Task: estimate the SCAN+rVV10 result for a neutral Pd-on-Pt antisite (site 2 of 4) in Pt9Pd2Au in P4/mmm (24-atom cell).
Answer: density of states within about 0.4 eV of the Fermi level 1.395 states/eV per atom

Task: estimate the MS1 result for the neutral O interstitial in Hf2Ti4In3 in C2/m (27-atom cell).
Answer: density of states within about 0.4 eV of the Fermi level 0.826 states/eV per atom

Q: What does DFT (PBEsol) give for an Au-on-Ni substitution (6-fold site) in PuNi5 in P6/mmm (1 in 30)?
A: The density of states within about 0.4 eV of the Fermi level is 1.900 states/eV per atom, the spin polarisation near the Fermi level is 71.56 %, the net spin moment of the cell is 18.92 μB and the largest spin moment on one atom is 4.453 μB.

Q: What does WC give for Co substituting for Ni in LaPdNi3B in P6/mmm (1 in 18) (remark: doubtful: it includes the strain energy of another functional's geometry)?
A: The substitution energy is 0.26 eV.

Task: estimate the DFT (LDA) result for Ti4GeSi (101) in P4/mcc (3.9 Å film).
Answer: calculated band gap 0.00 eV

Task: estimate the HISS result for Rb3NbSe3Te in R3m.
Answer: calculated widest gap near the Fermi level 2.881 eV and calculated gap between filled and empty levels 2.881 eV

Task: estimate the DFT (PBEsol) result for a neutral Pd monovacancy in ErPd2In in Fm-3m (32-atom cell).
Answer: spin polarisation near the Fermi level -70.95 % and largest spin moment on one atom 2.607 μB

Task: estimate the r2SCAN+SOC result for a neutral C interstitial in NbIr7 in Fm-3m (32-atom cell).
Answer: density of states within about 0.4 eV of the Fermi level 0.693 states/eV per atom

Q: What does DFT (r2SCAN) give for SrMg5In6 (010) in Cmmm (7.1 Å film)?
A: The surface energy is 0.73 J/m².

Task: estimate the DFT (PBEsol) result for Mg3AuZn8 in R3m.
Answer: formation energy -0.14 eV per atom

Q: What does HSE12s give for V substituting for Ta (site 5 of 7) in Ta7WC4 in Pm (1 in 14)?
A: The density of states within about 0.4 eV of the Fermi level is 0.280 states/eV per atom.

Task: estimate the DFT (PBEsol) result for a Sb-on-Sn substitution in Ti3Sn in Pm-3m (1 in 8).
Answer: substitution energy -0.24 eV

Q: What does BLYP give for LaYIrGa (010) in Amm2 (6.2 Å film)?
A: The work function is 2.23 eV.

Task: estimate the DFT (r2SCAN) result for BaAu4As2 in C2/m.
Answer: lattice constant a 9.082 Å, lattice constant b 6.743 Å, lattice constant c 6.414 Å, density 10.31 g/cm³, mean distance to the nearest neighbour 2.623 Å and β of the conventional cell 118.2 °

Task: estimate the B1WC result for a neutral Pd interstitial in NaPdPS4 in Fmmm (28-atom cell).
Answer: calculated widest gap near the Fermi level 1.593 eV

Task: estimate the DFT (LDA) result for a Te-on-P substitution (site 2 of 2) in MgP2 in Pna2_1 (1 in 16) (remark: doubtful: it includes the strain energy of another functional's geometry).
Answer: substitution energy 1.06 eV